Computed values

DD-r2SCANH predicts that rhombohedral Al4C3 has a bandgap difference (lowest direct − fundamental, DD-r2SCANH) of 0.73 eV.

DD-r2SCANH with spin-orbit coupling predicts that ZrNbO4 in C2/m has a bandgap difference (lowest direct − fundamental, DD-r2SCANH) of 0.24 eV.

DD-r2SCANH with spin-orbit coupling predicts that Tl2WO6 in P2/c has a bandgap difference (lowest direct − fundamental, DD-r2SCANH) of 0.00 eV.

DD-r2SCANH predicts that AlSiCN in P3m1 has a bandgap difference (lowest direct − fundamental, DD-r2SCANH) of 0.85 eV.

DD-r2SCANH with spin-orbit coupling gives OsZnSi in Fdd2 a bandgap difference (lowest direct − fundamental, DD-r2SCANH) of 0.16 eV.

DD-r2SCANH predicts that Dy2S3 in Pnma (remark: 4f levels left out) has a bandgap difference (lowest direct − fundamental, DD-r2SCANH) of 0.04 eV.

DD-r2SCANH with spin-orbit coupling gives Ba2ZrNbO6 in R3 a bandgap difference (lowest direct − fundamental, DD-r2SCANH) of 0.38 eV.

DD-r2SCANH predicts that Dy3Sc2Ga3O12 in Ia-3d (remark: 4f levels left out) has a bandgap difference (lowest direct − fundamental, DD-r2SCANH) of 0.00 eV.

DD-r2SCANH with spin-orbit coupling gives RaAgAuGeS4 in C2 a bandgap difference (lowest direct − fundamental, DD-r2SCANH) of 0.10 eV.

DD-r2SCANH with spin-orbit coupling predicts that SrCaSiO4 in Pnma has a bandgap difference (lowest direct − fundamental, DD-r2SCANH) of 0.09 eV.

DD-r2SCANH with spin-orbit coupling gives Pb2BeSi2O7 in C2/c a bandgap difference (lowest direct − fundamental, DD-r2SCANH) of 0.05 eV.

DD-r2SCANH with spin-orbit coupling gives CsInH4 in Pnma a bandgap difference (lowest direct − fundamental, DD-r2SCANH) of 0.05 eV.